Calculated properties

According to the study of adsorption in HSE06 (starting from r2SCAN's structures), a (101)-oriented surface of AuZnAl intermetallic [Fddd] has a ΔE$_{ads}$(COOH) at the HSE06 level of -1.00 eV.
At the the study of adsorption in HSE06 (starting from r2SCAN's structures) level, a (100)-oriented surface of nickel zinc germanide (Ni$_2$Zn$_3$Ge) [Fd$\bar{3}$m] shows a ΔE$_{ads}$(COOH) at the HSE06 level of -0.92 eV, a HSE06 adsorption energy difference (COOH minus HCOO) of 0.877 eV and a ΔE$_{ads}$(HCOO) at the HSE06 level of -1.80 eV.